Computed values

crystal  symmetry  case  functional  remark  result
ordered Mg₀.₄Zn₀.₄Cd₀.₂O  Cm, #8  -  r2SCAN  -  mean electron effective mass 0.26 electron masses
LiRbSe  P4/nmm, #129  -  LDA  -  volume 24.4 Å³ per atom
VHf₂CN₂  Cm, #8  -  PET-OMat-S (machine-learned potential)  -  shear modulus (Hill average) 114.0 GPa; Young's modulus (Hill average) 294.6 GPa; Poisson's ratio (Hill average) 0.291; longitudinal speed of sound in a polycrystal 5.928 km/s; transverse speed of sound in a polycrystal 3.217 km/s; elastic Debye temperature 476.9 K
Cd₄AuZr  P6/mmm, #191  -  SCAN+rVV10  -  formation energy -0.15 eV per atom
ordered Si₀.₅Ge₀.₅  Amm2, #38  -  Tersoff (force field)  -  lowest optical phonon at the zone centre (negative if imaginary) 125.1 cm⁻¹
CaNaCO₃F  P-6m2, #187  -  PBEsol  doubtful  hole mass (harmonic mean over directions) 1.351 m_e
ZrSrGe₂O₇  C2, #5  -  r2SCAN  without LO-TO splitting  highest zone-center phonon frequency 870 cm⁻¹
CaNa₂GeCl₆  R3, #146  -  PBEsol  -  mean electron effective mass 1.32 electron masses
MgB₂C₂  Pnnm, #58  -  AFQMC  -  cohesive energy 5.917 eV/atom
PbHgCu₂Te₄  I-42m, #121  -  PET-OMAD-S (machine-learned potential)  -  lowest optical phonon at the zone centre (negative if imaginary) 34.22 cm⁻¹
ordered Mg₀.₂Cd₀.₂Zn₀.₆Se  R3m, #160  lattice parameters set to MgCdZn₃S₅ values  PBEsol  -  computed smallest direct gap 1.473 eV
Ag₂LaMg  Fm-3m, #225  -  N12-SX  -  computed band gap 0.00 eV
PdNiRh₄La₂B₂  I4/mmm, #139  -3% [001] uniaxial strain  HSE06  -  density of states within about 0.2 eV of the Fermi level 0.106 states/eV per atom; energy relative to the unstrained cell 9.861 meV/atom; uniaxial stress, positive in tension -7.127 GPa
InGa3P3Sb  Pm  -  PBE0  -  volume 23.7 Å³ per atom
MgZrN2  Pnma  on the lattice of MgTiN2  r2SCAN  -  mean distance to the nearest neighbour 2.004 Å; mean distance from the Zr site to its 5 nearest neighbours 2.073 Å
ordered Mg₀.₇₅Zn₀.₂₅O  Pmmm, #47  -1% [010] uniaxial strain  HSE06  -  computed band gap 4.86 eV
PdPtYLa  F-43m, #216  -  PET-OMat-S (machine-learned potential)  -  bulk modulus 87 GPa
NbCo₂Si₂  I4/mmm, #139  -  r2SCAN  -  lowest optical phonon at the zone centre (negative if imaginary) 149.8 cm⁻¹
Ga3Al2N4P  R3m  -  r2SCAN  -  lowest optical phonon at the zone centre (negative if imaginary) 72.38 cm⁻¹
Lu₂SbTe  P4/mmm, #123  -  PET-OMAD-S (machine-learned potential)  -  formation energy -0.99 eV per atom
In₂Cu₃Te₂  R-3m, #166  -  PBEsol  -  volume 20.9 Å³ per atom
ZnMnSe₂  R-3m, #166  -  optPBE-vdW  not the ground state  volume 20.1 Å³ per atom
Rb2BeO2  I4/mmm  -  r2SCAN  -  hole mass (harmonic mean over directions) 2.309 m_e
BaO  P6₃mc, #186  -  rVV10  -  lowest optical phonon at the zone centre (negative if imaginary) 42.05 cm⁻¹
alpha-NSe  -  P = 2 GPa  rev-vdW-DF2  -  volume 16.8 Å³ per atom
Na3InP2  Ibam  -3% biaxial strain in the (001) plane, other dimensions held  r2SCAN  -  mean distance to the nearest neighbour 2.696 Å; shortest distance from Na to its first shell of neighbours 2.765 Å; longest distance from Na to its first shell of neighbours 3.487 Å
IrInS  Pmn21  -  PBEsol  -  formation energy -0.33 eV per atom
Ga₂SiS  I-42d, #122  -  r²SCAN+rVV10  -  computed band gap 1.68 eV
AgAcOTe  P4/nmm, #129  -  MS2  -  mean electron effective mass 0.19 electron masses
LiAuH2  R-3m  -3% uniaxial strain along [11-20], other dimensions held  mBJ  -  computed band gap 0.86 eV
GaSrN  P4/nmm, #129  -  PBEsol  -  resistivity at 300 K 28.6 μΩ cm
AgPt₄La  F-43m, #216  -  MS-B86bl  -  density of states within about 0.2 eV of the Fermi level 0.743 states/eV per atom